First-principles data

1. Al5As2NP2 [R3m]: GGA-PBEsol atomic volume 19.2 Å³/atom